Calculated properties

Task: estimate the r2SCAN result for CoZrHf₂ (Cmcm, no. 63).
Answer: nearest-neighbour Hf–Co distance 2.56 Å and nearest-neighbour Zr–Co distance 2.66 Å